Calculated properties

We ran DFT-r2SCAN on NaBa7Bi3Se3 (space group #146) and found that its volume is 39.1 Å³/atom. We ran DFT-r2SCAN on Ta4PtZn2 (space group #180) and found that its volume is 16.2 Å³/atom.